[PBE0-D3(BJ)//ωB97X-D3(BJ)] gas-phase ion-pair formation e⁻ + P(NMe2)3 → P(NMe2)2⁺ + NMe2⁻ + e⁻ (remark: not checked against measurements): reaction threshold energy from thermochemistry at 0 K = 7.93 eV
[r2SCAN on HSE06 geometries] wurtzite AlN (P63mc), Si on N's site, charge 0, spin 1/2, about C1 symmetry, nucleus: Al with 3 N at 1.87 to 1.88 Å and 1 Si at 2.22 Å, 2.22 Å from the atom with the most spin (remark: the isotropic part lacks core polarization): a_iso(²⁷Al) = -15.7 MHz, ²⁷Al dipolar hyperfine coupling b (A_∥ = a_iso + 2b) = 1.23 MHz
[HSE06 on r2SCAN geometries] amorphous In-Zn-O with In:Zn = 1:1, O atom (bonded to 1 In and 3 Zn at 1.90 to 2.09 Å), quenched structure 2, no defects (remark: such values missed their lab check; a learned potential made the glass): ¹⁷O quadrupolar coupling constant C_Q = -2.32 MHz
[TASK on r2SCAN geometries] InAs (F-43m) at a substitutional Te doping level of 6.6×10²⁰ cm⁻³ (As-site dopant fraction x = 3.7%), periodically repeated neutral impurity, at the pure host's r2SCAN+rVV10 lattice constants, SOC not included (remark: not checked against measurements): impurity potential seen by electrons 1.21 eV from E_C at a crystal momentum transfer of 0.60 Å⁻¹ (rms matrix element × V_cell) = 28 eV Å³
[rev-vdW-DF2] reaction Pt(CH3C(O)CHC(CH2)O)(acac)* → Pt(acac)* + CH3C(O)CHC(CH2)O* on Si-terminated PtSi(011) (axes b < a < c), acac: acetylacetonate (remark: the barrier may be far too high, as the path may not begin at the reactant's lowest pose): Pt-O bond length in the transition state (breaking bond) = 2.48 Å, imaginary frequency of the transition state (magnitude, rigid slab) = 93 cm-1, Q_ads^TS (Bader, net) = -2.60 e, change in forward activation energy on including zero-point energy = -0.03 eV
[RPBE//rev-vdW-DF2] the reaction MoO((CH3)3CN)* → Mo((CH3)3CN)* + O* on Mo(110) (remark: a ligand is bound by another atom than usual; the saddle has no imaginary mode on a rigid slab; the barrier may be too low, as DFT didn't follow the whole path; an earlier saddle may be higher): forward activation barrier from the adsorbed reactant = 0.35 eV
[ωB97M-V/C-PCM//B3LYP-D4 with no outer waters] reaction of [AsO2(OH)2]⁻ with H2O2 in water to give [AsO2(HO2)(OH)]⁻ and H2O, ligand, in any protonation state: peroxide (remark: not checked against measurements, and ωB97M-V/SMD's mean absolute error on binding constants is 8.1 log units): logarithmic equilibrium constant log K at 25 °C = -1.5
[ωB97M-V on a saddle from the learned potential OrbMol-v2] gas-phase ligand exchange CoCp(CO)2 + AlH3 → CoH(CO)2 + AlH2Cp (remark: not checked against measurements; DFT didn't confirm this saddle): transition-state energy without ZPE or thermal corrections vs. the free reactants (singlet route, step 1 of 2) = 26.2 kJ/mol
[PBEsol (partly with r2SCAN force constants) + T-matrix and Boltzmann transport] cubic BAs (F-43m), Al on B's site, neutral, 1e20 defects/cm³ (remark: the same calculation in r2SCAN missed its lab check): lattice thermal conductivity reduction at room temperature = 85 %, additional thermal resistivity at room temperature = 4.6 m K/kW
[r2SCAN-D4//ωB97X-D3(BJ)] gaseous As(iPr)Cl2, name: dichloro(isopropyl)arsine (remark: not checked against measurements): adiabatic ionization energy = 8.80 eV, adiabatic electron affinity (EA_a) = 1.51 eV, vertical detachment energy (VDE) of the anion = 3.26 eV
[transition-state theory on rev-vdW-DF2 on r2SCAN+rVV10 geometries] amorphous SiO2 with one OH group to six Si (modelled as Si36O75H6), one H2O molecule (remark: not checked against measurements; the glass is a bond-switching model; uncertain by an order of magnitude or more; a real film may be far more permeable; in some cells a lower path may be missing): log10 permeability in mol/(m s Pa) at 200 °C (dilute-gas limit, median of 5 cells) = -19.6, log10 permeability in mol/(m s Pa) at 400 °C (dilute-gas limit, median of 5 cells) = -18.4
[HISS] H interstitial near the o-Hf0.5Zr0.5O2(100)/a-Al2O3 interface, z = 2.5 Å into a-Al2O3 (z = 0 at interface 2), nearest bonded atoms 1 O at q = +1 and 2 Al at q = -1 (remark: one site in one model; a metastable level in HSE06; the same calculation in HSE06 missed its lab check): position of the 0/-1 level above the valence-band top of orthorhombic Hf0.5Zr0.5O2 = 2.40 eV
[r²SCAN] iridium (Ir) (Fm-3m), suspended (111)-oriented film, 4 nm in thickness,, decomposed using atomic-sphere projections, conduction along [10-1] at 300 K, film of 18 atomic planes (remark: a lower magnetic state may have been missed): G_layer/G_total (ballistic, layer 7 from the top) = 5.3 %, G_layer/G_total (ballistic, layer 8 from the top) = 5.2 %, G_layer/G_total (ballistic, layer 9 from the top) = 5.5 %
[transition-state theory on rev-vdW-DF2//r2SCAN+rVV10] amorphous HfO2 with 6.7 OH per nm², reaction O-H* + SiMe(NMe2)3 → O-SiMe(NMe2)2* + HNMe2 (SiMe(NMe2)3 = tris(dimethylamino)(methyl)silane), 1.19 nm² cell, gas at 10 Pa (remark: this method missed its lab check on sticking probabilities; one patch of a glass that a learned potential made): log10(net TOF / s⁻¹) at 150 °C, without competing reactions = -6.3, log10(net TOF / s⁻¹) at 250 °C, without competing reactions = -5.9, log10(net TOF / s⁻¹) at 350 °C, without competing reactions = -5.7, log10(net TOF / s⁻¹) at 450 °C, without competing reactions = -5.5
[GGA-PBEsol] Sn-alloyed anatase TiO2 with 1 Sn on the Ti sublattice per 8 formula units, (101) film at +2% biaxial strain, space group Cm, the ideal anatase cell's axes, single domain at 0 K and fixed strain (remark: the same calculation in r2SCAN+rVV10 missed its lab check): average total (electronic + ionic) dielectric constant = 79.9, static dielectric constant ε_s normal to the film plane = 46.5, static dielectric tensor component ε_aa = 51.9, b-axis static dielectric constant = 162, total (ionic + electronic) dielectric constant in the c direction = 26.0
[r2SCAN+rVV10] wurtzite-type GaN with calcium substituted on 8.33% and silicon on 8.33% of the cation sites, stress-free, single Ga40Ca4Si4N48 special quasirandom structure, collective polarization reversal through the hexagonal-BN-like intermediate (remark: not checked against measurements): energy barrier for polarization reversal = 429.0 meV per formula unit, E_reversed − E_initial (dopants fixed in place) = 0.4 meV per formula unit, switched charge density along c divided by two (P_s) = 132.5 μC/cm²
[rev-vdW-DF2//r2SCAN+rVV10] originally adsorbate-free Ge(100) with buckled dimer rows in p(2×2) order, with 7.8 F nm⁻² added by adsorption, in-plane supercell area: 1.28 nm2 (remark: a rebuilt layer, which a real surface needn't reach; r2SCAN+rVV10 missed its lab check on level shifts): vacuum-level shift ΔE_vac from the unmodified surface, with the slab-interior potential as reference = 1.97 eV
[r2SCAN+rVV10 + transition-state theory with a kT/h prefactor] near-interface Si dangling bond with three N back-bonds at Si3N4 on both polar faces of Al0.25Ga0.75N, 5.1 Å into the amorphous Si3N4 from interface 2, the N face, (000-1), of Al0.25Ga0.75N against Si3N4, total charge 0, reaction: Si• + H2 → Si-H + H (remark: one path at one site in one model; not checked against measurements): log10(k_f/s⁻¹) with zero-point energy correction at 125 °C = 9.5, log10(k_f/s⁻¹) with zero-point energy correction at 400 °C = 11.1
[optB88-vdW//rev-vdW-DF2] SiFI(a) → SiI(a) + F(a) on the (110) face of CsCl-prototype RuSi terminated by both Ru and Si (remark: not checked against measurements): ΔE of reaction with adsorbates at infinite separation = 0.56 eV
[LDA] wurtzite-type AlN with beryllium substituted on 25% and silicon on 25% of the cation sites, stress-free, Al24Be12Si12N48 SQS supercell, one configuration: stiffened longitudinal acoustic velocity along c = 11.31 km s⁻¹
[r²SCAN] hexagonal germania, magnesium-on-germanium substitution (MgGe) (remark: this charge state isn't settled): Mg local moment for q = +3 (PAW sphere) = 0.00 μ_B
[r2SCAN + T-matrix and Boltzmann transport] zincblende Ge0.5Si0.5, sodium in an interstitial position (Na_{i}), ordered structure, +1 charge state, electron-phonon scattering neglected (remark: this method missed its lab check on dopants that give free carriers; the real, disordered material conducts heat much less well): critical defect density n_c for a 10% loss of lattice thermal conductivity (LTC) at room temperature = 1.6e+19 cm⁻³, critical defect density n_c for a 50% loss of lattice thermal conductivity (LTC) at room temperature = 2.8e+20 cm⁻³
[HSE06] wurtzite-type AlN with boron substituted on 16.7% and gadolinium on 16.7% of the cation sites, stress-free, Al32B8Gd8N48 SQS supercell, one configuration (remark: this method missed its lab check; 4f levels left out): theoretical VBM–CBM gap (counting any defect levels) = 3.37 eV
[r2SCAN+rVV10//rev-vdW-DF2] adsorbed C2H2 on the Si-terminated (011) surface of MnP-type RhSi (axis convention b < a < c) (remark: the same calculation in rev-vdW-DF2 missed its lab check): adsorption energy (negative values indicate binding) = -2.40 eV, E_f (vs. CH4(g), H2(g)) = 2.51 eV
[ωB97M-V//ωB97X-D3(BJ)] gaseous HfF3(NH2), name: amidotrifluorohafnium: N 2p AO contribution to the ionized MO (vertical ionization) = 87 %, Hf 5d AO contribution to the ionized MO (vertical ionization) = 8 %, r_rms of the orbital vacated on vertical ionisation = 1.2 Å
[transition-state theory on optB88-vdW//r2SCAN+rVV10] methylated amorphous SiO2 with 2.8 Si-CH3/nm² and 1.4 OH/nm² (model of SiOCH), tricarbonyl(trimethylenemethane)ruthenium adsorbed on a full inhibitor layer of butyl(dimethylamino)dimethylsilane (bound by SiMe2(nBu)(NMe2) + H* → SiC6H15* + C2H7N; 0.7 per nm²), in-plane cell area 1.45 nm², pressure of the gas 10 Pa (remark: not checked against measurements; one patch of a glass that a learned potential made; the slab may have a lower form; with estimated vibrations): log10 θ_mol,eq (fractional, non-reactive) at 250 °C = -6.5
[r2SCAN+rVV10] amorphous Al2O3 with a surface OH density of 7.2 nm⁻², Si atom (bonded to 3 H and N) of intact adsorbed SiH3(NEt2), θ = 0.90 nm⁻² (remark: one small patch, and a learned potential made the glass; the surface is metastable, as it has a lower form): shortest Si–H bond length = 1.47 Å, d_max(Si–H) = 1.49 Å, bond distance R(Si–N) = 1.80 Å, perpendicular height above the outermost heavy atom of the adsorbate-free substrate = 0.3 Å
[ωB97M-V//r2SCAN+rVV10] SiH2(NEt2)2 adsorbed on Si(100)-(2×1), with one OH and one H on each dimer, and every OH on the same side of the row, molecularly adsorbed at 0.42 per nm² (remark: not checked against measurements): E_ads (negative for stable adsorption) = -0.84 eV
[HSE06 on r2SCAN+rVV10 geometries] anatase cell of 16 TiO2 units in which lead replaces 1 of the titanium atoms and 1 oxygen atom is missing, lowest-energy configuration found, zero stress (remark: the same calculation in r2SCAN+rVV10 missed its lab check; the rutile cell is partly reconstructed; the rutile cell can't hold a distortion that may lower it; these methods wrongly put other TiO2 phases below rutile): ΔE_tot w.r.t. the rutile-type phase = -85.0 meV per formula unit
[r²SCAN] a-InGaZnO (In:Ga:Zn = 2:1:3), Ga atom (with a share of the trapped electrons; neighbours O at 1.80, 1.88 and 1.91 Å; nearest metal In at 2.87 Å; 1.67 Å from the defect) at an O vacancy (charge 0; the missing O was bonded to 2 In, 1 Ga and 1 Zn; nearest metals Ga at 1.7 Å, In at 2.1 Å, In at 2.4 Å, Zn at 2.7 Å and Zn at 2.9 Å) (remark: not checked against measurements; a learned potential made the glass; it may ionize in a larger cell; with the core hole its sign may differ): initial-state ΔBE(Ga 1s) vs. the Ga mean in the defect-free film = -0.51 eV, initial-state Ga 1s core-level shift (CLS) from the same atom's binding energy in the pristine structure = 0.24 eV
[RPBE//rev-vdW-DF2] decomposition of adsorbed Si2Cl6 to adsorbed SiCl2SiCl3 and adsorbed Cl on the silicon-terminated (10-11) face of hexagonal MoSi2 (remark: the reactant is unbound in this method, so this means little): forward activation barrier from the adsorbed reactant = 1.17 eV
[PBE0-D3(BJ)//ωB97X-D3(BJ)] gas-phase dissociative electron attachment e⁻ + VO(OiPr)2 → V(OiPr)2⁻ + O (remark: not checked against measurements): reaction threshold energy from thermochemistry at 0 K = 5.56 eV